DFT results

interstitial Cl in non-crystalline In-Zn oxide of metal ratio In:Zn = 1:5, mean over sites, Fermi level at the conduction band minimum, against ½Cl$_{2}$ by DD-PBE0 (remark: a learned potential made the glass; not checked against measurements) => formation energy (charge -1) -1.08 eV
N on O's site in amorphous In-Ga-Zn oxide (In:Ga:Zn = 1:2:1), at an O site originally bonded to Ga at 1.84 Å, Zn at 1.92 Å, In at 2.10 Å, Fermi level at the conduction band minimum, against ½N2 and ½O2 by r²SCAN (remark: a learned potential made the glass; not checked against measurements, and a related check on crystals missed; a single hole may be bound too weakly; one site in one model) => formation energy (charge 0) 4.38 eV
Ti(CH3NCH2)(N(CH3)2)3 adsorbed on Si-terminated TiSi(210) (axes b < c < a) by optB88-vdW//rev-vdW-DF2 (remark: the same calculation in rev-vdW-DF2 missed its lab check) => formation energy (against Ti(s), CH4(g), NH3(g) and H2(g)) 3.81 eV
V_Ta in a-Ta$_{50}$Si$_{20}$N$_{30}$, sample mean, one value per site by r²SCAN (remark: not checked against measurements; a learned potential made the glass; sites were chosen for an easy hop of the host's atom) => formation energy (against bulk Ta) 1.40 eV
adsorbed N atom on Mo(321) by rev-vdW-DF2 (remark: this method missed its lab check) => formation energy (against NH3(g) and H2(g)) -0.85 eV
peroxide-type STH defect (q = +2) in a-InGaZnO (In/Ga/Zn = 2/1/1), on atoms within a few Å of an O site at the top of the valence band, originally bonded to Zn at 1.92 Å, Zn at 1.98 Å, Zn at 2.09 Å, In at 2.13 Å, Fermi level at the conduction band minimum, against the perfect film by HSE (remark: a learned potential made the glass; not checked against measurements, and a related check on crystals missed; one site in one model) => formation energy (charge +2) 3.04 eV
Ta(NH$_{3}$)Cl$_{4}$* on the N-terminated ε-TaN(10$\bar{1}$1) surface by RPBE//rev-vdW-DF2 (remark: the same calculation in rev-vdW-DF2 missed its lab check; some starts fell apart, so it may be short-lived) => formation energy (against Ta(s), HCl(g), NH3(g) and H2(g)) -6.10 eV
O-site vacancy in 1:1 In:Ga amorphous oxide (cation atomic ratio), mean over sites, Fermi level at the conduction band minimum, against ½O$_{2}$ by HSE06 (relaxed in HSE06) (remark: a learned potential made the glass; not checked against measurements; some of its traps are shallow in r2SCAN, and may ionise in a larger cell) => formation energy (charge 0) 3.55 eV
adsorbed SiCH₃ on Ni(111) by r2SCAN+rVV10//rev-vdW-DF2 (remark: the same calculation in rev-vdW-DF2 missed its lab check) => formation energy (against CH4(g), SiH4(g) and H2(g)) -1.07 eV
(CH$_{3}$)$_{3}$CN/MoSi$_{2}$(10$\bar{1}$1) (hexagonal phase, Si termination) by optB88-vdW//rev-vdW-DF2 (remark: the same calculation in rev-vdW-DF2 missed its lab check) => formation energy (against CH4(g), NH3(g) and H2(g)) 1.57 eV
molecular N$_{2}$ interstitial defect in amorphous InZnO (In/Zn = 1/1), at a site beside a void where it rests at charge 0 as an N2 molecule, with N bonded to Zn at 2.37 Å, and N bonded to Zn at 2.17 Å, Zn at 2.36 Å, Fermi level at the conduction band minimum, against N2 gas by DD-PBE0 (remark: a learned potential made the glass; not checked against measurements; without dispersion; one site in one model) => formation energy (charge 0) 2.65 eV
cyclo[CCCHCHCH] adsorbed on Si-terminated NbSi2(10-12) by r2SCAN+rVV10//rev-vdW-DF2 (remark: the same calculation in rev-vdW-DF2 missed its lab check; the surface itself rearranges) => formation energy (against CH4(g) and H2(g)) 5.66 eV
molecular O$_{2}$ interstitial defect in amorphous GaZnO (Ga/Zn = 1/2), site beside a cavity, triplet O$_{2}$ when q = 0, no metal–O bond at either end, n-type limit with E$_{F}$ at the CBM, vs. O$_{2}$ gas by HSE06 (relaxed in HSE06) (remark: a learned potential made the glass; not checked against measurements, and a related check on crystals missed; without dispersion; one site in one model; includes a lasting rearrangement of the glass) => formation energy (charge -1) -0.44 eV, formation energy (charge -2) -0.92 eV
EtCp adsorbed on Si-terminated NiSi2(111) by r2SCAN+rVV10//rev-vdW-DF2 (remark: the same calculation in rev-vdW-DF2 missed its lab check) => formation energy (against CH4(g) and H2(g)) 6.98 eV
molecular N$_{2}$ trapped interstitially in an amorphous In/Ga/Zn oxide, In:Ga:Zn = 3:1:2, relative to N$_{2}$ gas with E$_{F}$ at the conduction band minimum, for a void-adjacent site whose q = 0 configuration is molecular N$_{2}$ with neither N metal-bound by r²SCAN (remark: a learned potential made the glass; not checked against measurements; without dispersion; one site in one model) => formation energy (charge 0) 0.56 eV
amorphous indium gallium oxide (2:1 In:Ga) with one O replaced by N, E$_{F}$ at CBM, vs. ½N$_{2}$ and ½O$_{2}$, original O-site coordination: 1 Ga (1.90 Å) + 2 In (2.03, 2.18 Å) by HSE (remark: a learned potential made the glass; not checked against measurements, and a related check on crystals missed; one site in one model) => formation energy (charge +1) 4.87 eV, formation energy (charge -1) 4.69 eV
adsorbed Al atom on Ru(10$\bar{1}$1) by RPBE//rev-vdW-DF2 (remark: the same calculation in rev-vdW-DF2 missed its lab check) => formation energy (against Al(s)) -1.19 eV
molecular O$_{2}$ trapped interstitially in an amorphous In/Ga/Zn oxide, In:Ga:Zn = 5:1:6, at a site beside a void where it rests at charge 0 as a triplet O2 molecule, with O bonded to In at 2.64 Å, and O bonded to Zn at 2.29 Å, Zn at 2.38 Å, Fermi level at the conduction band minimum, against O2 gas by DD-PBE0 (remark: a learned potential made the glass; not checked against measurements, and a related check on crystals missed; without dispersion; one site in one model) => formation energy (charge 0) 1.40 eV
fluorine substituting for oxygen in amorphous InGaZnO$_{4}$, O site, original bond lengths Ga–O 1.89 Å, Zn–O 2.07 and 2.15 Å, In–O 2.13 Å, E$_{F}$ at the CBM, referenced to ½F$_{2}$ and ½O$_{2}$ by HISS (remark: a learned potential made the glass; not checked against measurements; one site in one model) => formation energy (charge +1) -0.67 eV
one added water molecule (whole or as two hydroxyls) in amorphous In-Ga-Zn oxide (In:Ga:Zn = 2:3:1), at a site beside a void where it rests at charge 0 as a whole molecule, with O bonded to In at 2.26 Å, Fermi level at the conduction band minimum, against water vapour by DD-PBE0 (remark: a learned potential made the glass; not checked against measurements, and a related check on crystals missed; without dispersion; one site in one model) => formation energy (charge 0) -0.24 eV
SiH3SiH2 adsorbed on Co/Si-terminated CoSi2(110) by RPBE//rev-vdW-DF2 (remark: the same calculation in rev-vdW-DF2 missed its lab check; a bond is so stretched that an adsorbate may be little more than its pieces) => formation energy (against SiH4(g) and H2(g)) -0.90 eV
Ir(CH2CHCHCH2)Cp adsorbed on Ir(211) by optB88-vdW//rev-vdW-DF2 (remark: the same calculation in rev-vdW-DF2 missed its lab check) => formation energy (against Ir(CH2CHCHCH2)Cp(g)) -4.29 eV, formation energy (against Ir(s), CH4(g) and H2(g)) 7.11 eV
an O vacancy near the interface of amorphous SiO2 on amorphous InGaZnO4 (model 2), 4.2 Å into the amorphous InGaZnO4 from interface 1, at a site bonded to 3 Ga, Fermi level at the VBM of amorphous InGaZnO4, against O2 molecules by HISS (remark: one site in one model; includes a wider rearrangement of the stack; not converged with the cell's size; a lower structure may be missing; not checked against measurements) => formation energy (charge +2) -1.95 eV
CH$_{3}$CH(CH$_{3}$)NC(CH$_{2}$)NC(CH$_{3}$)CH$_{3}$ on Ni/Si-terminated NiSi(111) by RPBE//rev-vdW-DF2 (remark: the same calculation in rev-vdW-DF2 missed its lab check) => formation energy (against CH4(g), NH3(g) and H2(g)) 9.54 eV